Task: estimate the rev-vdW-DF2//r²SCAN+rVV10 result for the etch step *Zn + *SH + HI(g) → *Zn-I + H2S(g) (HI turning SH into H2S) on zinc-blende ZnS(110), with one H2S for each top Zn, a third of them split into SH and H (1.22 nm² cell) (remark: not checked against measurements; includes a rearrangement after desorption).
Answer: desorption energy of the gaseous product -0.45 eV

Q: What does RPBE//r²SCAN+rVV10 give for the reaction NH3(g) + C2H5* → NH2* + C2H6(g) (exchange with a surface group; the molecule's H atom bonds to the surface group's C atom, and the rest of the molecule stays on the surface) at a surface Ga atom on otherwise unpassivated GaN(10-10) surface (co-adsorbed H on an adjacent N, slab supercell with 1.32 nm² surface area per side) (remark: not checked against measurements; includes a rearrangement after desorption)?
A: The desorption energy of the gaseous product is -0.77 eV.

Q: What does RPBE//r²SCAN+rVV10 give for the ligand transfer F* + BBr3 → Br* + BFBr2, which hands Br to a top Zr atom (originally bonded to 5 F and 3 O) on fluorinated monoclinic ZrO2(-111), with 18.0 F per nm² (1.33 nm² cell) (remark: not checked against measurements; includes a rearrangement after desorption; the starting site has a lower form; the surface is metastable, as it has a lower form)?
A: The desorption energy of the gaseous product is -1.62 eV.

Task: estimate the HSE06-D3(BJ)//r²SCAN+rVV10 result for the reaction O-H* + CoCp(CO)2 → O-Co(CO)2* + CpH (first ligand exchange) on hydroxyl-terminated α-Al2O3(0001), 15.3 bridging OH per nm² (1.37 nm² simulation cell) (remark: not checked against measurements; includes a rearrangement after desorption; other bonds change too).
Answer: desorption energy of the gaseous product -1.26 eV

Q: What does rev-vdW-DF2//r²SCAN+rVV10 give for the etch step *AlF + *N + HF(g) + H2O(g) → *AlF-F + *N-H + H2O(g), where F is shared with Al (HF splitting its H-F bond over AlF and N, with H2O as the proton's relay) on AlN(10-10) with all outermost Al and N atoms singly capped by F and H respectively (lateral cell size: 0.93 nm²) (remark: not checked against measurements; a better way to the gas may need less)?
A: The desorption energy of the gaseous product is 0.60 eV.

Task: estimate the HSE06-D3(BJ)//r²SCAN+rVV10 with a ωB97M-V cluster correction result for the etch step (*O)3SiF + HF(g) + H2O(g) → (*O)2SiF2 + *OH + H2O(g) (HF breaking the Si-O back bond, with H2O as the proton's relay; biaxially strained by +2%) on hydroxylated (101) face of α-cristobalite (SiO2) bearing 4.9 Q³ silanols per nm² (lateral cell size: 1.70 nm²) (remark: not checked against measurements; a better way to the gas may need less).
Answer: desorption energy of the gaseous product 0.57 eV

Task: estimate the RPBE//r²SCAN+rVV10 result for the etch step (*Ge)SiI3 + I(g) → *Ge• + SiI4(g) (I• breaking the last Si-Ge back bond, from the Si side) on Ge(111), with one H on each top Ge atom (1.25 nm² cell) (remark: not checked against measurements; its electronic state is in doubt).
Answer: desorption energy of the gaseous product -0.26 eV

Task: estimate the ωB97M-V//r²SCAN+rVV10 result for the ligand transfer F* + SiCl4 → Cl* + SiFCl3, which hands Cl to the added Ga atom (originally bonded to 6 F) on GaF3(01-12) with one added GaF3 unit (2.01 nm² cell) (remark: not checked against measurements; includes a rearrangement after desorption; the product has a lower form).
Answer: desorption energy of the gaseous product -0.24 eV